DFT results

compound  functional  result
Al-doped 4H-SiC (10^17.7 cm⁻³) grown at 1300 °C with an anion share of 0.8  Ours   (r2SCAN)  log10 of the holes per cm³ 17.24; supersaturation -1.08 eV
CuI:Li ([Li] = 10^15.1 cm⁻³, growth temperature 200 °C, anion share 1)  VASP (PBEsol with hybrid band edges)  log10 of the holes per cm³ 19.03; acceptor level 0.150 eV; log10 of the compensating charge per cm³ 16.09; supersaturation -0.570 eV
ZnTe grown at 700 °C and anion share 0.5 with P and S doping concentrations of 10^17.5 and 10^17.5 cm⁻³  VASP (PBEsol)  log10 of the holes per cm³ 18.02; acceptor level 0.0447 eV; supersaturation -0.542 eV
ZnSe grown in a hydrogen ambient (10^0 bar, 1000 °C, anion share 0.45) with N at a doping level of 10^15.87 cm⁻³  VASP (PBEsol with hybrid band edges)  log10 of the holes per cm³ 15.73; log10 of the solubility per cm³ 17.08; supersaturation -0.369 eV
Li/Cl-codoped ZnSe (48% ZnS, N_Li = 10^17.55 cm⁻³, N_Cl = 10^16 cm⁻³, T_growth = 1000 °C, anion share = 1)  VASP (PBEsol)  log10 of the holes per cm³ 17.77; log10 of the solubility per cm³ 20.76; supersaturation -0.471 eV
CuAlO₂ doped to 10^16 cm⁻³ with nitrogen and prepared at a growth temperature of 800 °C, a copper share of 0 and an anion share of 0.25  Ours   (r2SCAN)  log10 of the holes per cm³ 17.34; log10 of the solubility per cm³ 10.36; supersaturation 1.20 eV
germanium (dopant: aluminum, concentration: 10^20.2 atoms/cm³, growth temperature: 600 °C)  VASP (PBEsol with hybrid band edges)  log10 of the holes per cm³ 20.20; acceptor level 0.00694 eV
zinc-doped InP with a dopant concentration of 10^19.3 cm⁻³, annealed at 550 °C after growth at 720 °C, an anion share of 0.9 and a hydrogen partial pressure of 10^−1 bar  Ours   (r2SCAN)  log10 of the holes per cm³ 19.30; acceptor level 0.0331 eV; log10 of the compensating charge per cm³ 16.05; supersaturation 0.296 eV
SiGe:Ga (41% Ge, N_Ga = 10^20 cm⁻³, T_growth = 400 °C)  VASP (PBEsol)  log10 of the holes per cm³ 20.00; supersaturation 0.0943 eV
GaAs:Zn ([Zn] = 10^18.16 cm⁻³, growth temperature 400 °C, anion share 0.55)  VASP (PBEsol with hybrid band edges)  log10 of the holes per cm³ 18.11; acceptor level 0.0223 eV; log10 of the compensating charge per cm³ 12.42; supersaturation -0.195 eV
BP:Be ([Be] = 10^19.2 cm⁻³, growth temperature 1100 °C, anion share 0.8)  VASP (PBEsol with hybrid band edges)  log10 of the holes per cm³ 19.10; acceptor level 0.0792 eV; log10 of the solubility per cm³ 18.54; supersaturation 0.366 eV
GaSb, doped with 10^19.6 cm⁻³ Zn, grown at 400 °C with anion share 0  VASP (PBEsol with hybrid band edges)  log10 of the holes per cm³ 19.60; log10 of the compensating charge per cm³ 15.19; log10 of the solubility per cm³ 19.64; supersaturation -0.0140 eV
Ge with 25% Si, doped with 10^19.4 cm⁻³ Ga, grown at 850 °C with 10^−1.5 bar of hydrogen, annealed at 650 °C  Ours   (r2SCAN)  log10 of the holes per cm³ 19.40; acceptor level 0.0163 eV; supersaturation -0.685 eV
SnS, doped with 10^19.95 cm⁻³ Na, grown at 500 °C with anion share 0.98  VASP (PBEsol)  log10 of the holes per cm³ 19.99; log10 of the compensating charge per cm³ 13.4; supersaturation -0.216 eV
GaSb:Be ([Be] = 10^17.3 cm⁻³, growth temperature 500 °C, anion share 0.2)  Ours   (r2SCAN)  log10 of the holes per cm³ 19.04; log10 of the solubility per cm³ 19.89; supersaturation -0.534 eV
germanium (dopant: gallium, concentration: 10^20.37 atoms/cm³, growth temperature: 900 °C)  VASP (PBEsol with hybrid band edges)  log10 of the holes per cm³ 20.37; acceptor level 0.00817 eV